P-3m1 SrMg2Sb2(0001) on I4/mmm Ba2SnO4(001) by r2SCAN+rVV10 with HSE06 band edges -> valence band offset ΔE_v (positive if lower in the substrate) 3.38 eV, conduction band offset ΔE_c (positive if lower in the substrate) 0.25 eV
cubic InP(110) grown on monoclinic Te2O5(001) by r2SCAN+rVV10 with HSE06 band edges -> valence band offset ΔE_v (positive if lower in the substrate) 2.00 eV, conduction band offset ΔE_c (positive if lower in the substrate) 0.05 eV